[r2SCAN] YSi₃ (I4/mmm, No. 139): mean atomic volume = 18 Å3/atom
[r2SCAN] Cs₂AlHF₄ (P4/mmm, No. 123): net magnetic moment μ = 0.0 μB/atom